crystal; space group; system; theory; remark; result
monoclinic hafnium(IV) oxide; P2_1/c, no. 14; H at an interstitial site paired with F at an interstitial site, charge -1, spin 1/2, about C1 symmetry, nucleus: O with 4 Hf at 2.14 to 2.27 Å, 2.15 Å from the atom with the most spin; HSE06; this charge is never the stable one; "oxygen-17 hyperfine interaction tensor eigenvalue closest to zero 4.01 MHz; ¹⁷O A-tensor eigenvalue of intermediate magnitude 5.74 MHz; largest-magnitude principal value of the ¹⁷O hyperfine tensor -14.9 MHz; core contribution to the ¹⁷O Fermi contact term 3.55 MHz"
interstitial vanadium inside the layer in free-standing monolayer 2H-MoS2; -; -; dielectric-dependent range-separated hybrid r2SCAN; "the same atoms are lower as another defect; such values missed their lab check"; "(0/+) defect level above the top of the valence band 0.77 eV; (0/+) defect level below the bottom of the conduction band 1.98 eV; (+1/0) charge transition level relative to the vacuum level -5.88 eV; (−/0) defect level above the top of the valence band 1.67 eV; (−/0) defect level below the bottom of the conduction band 1.09 eV; (0/-1) charge transition level relative to the vacuum level -4.99 eV"
gallium mononitride; P6_3mc, no. 186; Ge_Ga at the (10-10) IDB* inversion domain boundary, net charge +1 e; r2SCAN; not checked against measurements; "E_seg at the site nearest the fault plane, negative for binding 0.035 eV; minimum segregation energy among sites near the fault, negative if attractive -0.104 eV"
pristine tungsten (110) substrate; -; "C atom (in C4H10AlO; bonded to 3 H and C; one of 2 alike) of reacted AlMe2(OiPr) (split into C4H10AlO (on W) and CH3 (on W)), surface concentration Γ = 0.88 nm⁻²"; r2SCAN ΔSCF on r2SCAN+rVV10 geometries; "not checked against measurements; other products may be lower"; "core-level C 1s binding-energy shift (relative to C bonded to 3 H and C in gaseous AlMe2(OiPr), after adding the adsorbate-free surface's work function) -0.60 eV; initial-state part of the C 1s shift (relative to C bonded to 3 H and C in gaseous AlMe2(OiPr), after adding the adsorbate-free surface's work function) 1.45 eV; final-state (screening) part of the C 1s shift (relative to C bonded to 3 H and C in gaseous AlMe2(OiPr), after adding the adsorbate-free surface's work function) -2.05 eV"
the reaction Si3H8* + F* → SiH3SiH2SiH2* + HF* on Ru/Si-terminated CsCl-type RuSi(110); -; -; harmonic transition-state theory on r2SCAN+rVV10//rev-vdW-DF2; "the same calculation in rev-vdW-DF2 missed its lab check on barriers; an adsorbate has partly split"; log10 of the reverse reaction rate per site in s⁻¹ at unit coverages and 300 °C 8.1
a free-standing (001) film of 8 cation layers cut from monoclinic (P21/c) ZrO2; -; with 2 H2O taken up on each face per 27 Å² cell; LDA on r2SCAN+rVV10 geometries; "not checked against measurements; sensitive to the arrangement of H"; unsigned vacuum potential jump ΔV_vac between opposite faces 0.01 eV
clean TiN (100) facet; -; "MoCl5 adsorbed on a full inhibitor layer of hexafluoroacetylacetone (enol) (bound by Hhfac → C5HO2F6* + ½ H2; 2.8 per nm²), less one molecule per cell,, 1.78 nm² of surface per supercell"; transition-state theory on rev-vdW-DF2//r2SCAN+rVV10; "not checked against measurements; its electronic state is in doubt; with estimated vibrations"; "Arrhenius parameter E_a of molecular desorption at 400 °C 3.75 eV; log10 of the molecular desorption rate constant in s⁻¹ at 250 °C -16.9; log10 of the molecular desorption rate constant in s⁻¹ at 400 °C -8.8; log10 of the molecular desorption rate constant in s⁻¹ at 550 °C -3.7"
gaseous Si(SH)2; -; name: bis(sulfanyl)silicon; ωB97M-V//ωB97X-D3(BJ); -; "S(3p) character of the hole left by vertical ionisation 34 %; Si(3p) character of the hole left by vertical ionisation 32 %; Si(3s) character of the hole left by vertical ionisation 29 %; fraction of the vertically ionized orbital outside the occupied free-atom shells 4 %; rms radius of the hole orbital for vertical ionization 1.9 Å"
gaseous InMe2(AsH3); -; name: (arsine)dimethylindium; ωB97M-V//ωB97X-D3(BJ); not checked against measurements; "IE_v 6.20 eV; adiabatic ionization energy 5.29 eV; vertical electron affinity 0.60 eV; AEA 1.21 eV; E(neutral) − E(anion) at the anion's equilibrium geometry 1.60 eV"
niobium monoarsenide; I4_1md, no. 109; suspended (001)-oriented film, 1.18 nm in thickness,, asymmetric slab of 8 atomic layers, ordered H adlayer (8.3 atoms/nm²) on the Nb-terminated top surface, 300 K, transport along the higher-conductivity in-plane <100> direction; PBEsol on rescaled r2SCAN geometries; "not checked against measurements; functionals differ widely on its moments"; "ballistic conductance normalised to width 7.58 G₀/nm; ballistic conductance normalised to cross-sectional area 0.503 ×10¹⁵ S/m²; conductance per unit cross section relative to bulk in the ballistic limit 9.25; (σ/τ)/(σ/τ)_bulk at equal constant τ 6.16; fraction of the adsorbate-free film's ballistic conductance along the same lattice direction 1.23"
gaseous Ir(NMe2)⁻; -; doublet, anion of: (dimethylamido)iridium; ωB97X-D3(BJ); -; "Hirshfeld charge on Ir -0.57 e; Hirshfeld charge on the NMe2 ligand -0.43 e; Hirshfeld spin population on the Ir atom 0.96; spin population (Hirshfeld) on N(CH3)2 0.03"
Sb-substituted Si3Ge (P-4m2, 3.12% of Ge atoms replaced, dopant density 3.8×10²⁰ cm⁻³); -; ordered alloy, periodically repeated neutral dopants, lattice constants fixed at the undoped r2SCAN values, no SOC; LAK on r2SCAN geometries; "the same calculation in HSE06 missed its lab check; the sampled k-points may miss some valleys"; "electron optical mass in the jellium-doped pure host at equal carrier density 0.440 mₑ; unscreened plasma frequency of the undoped host with the same number of electrons in a jellium background 1.09 eV"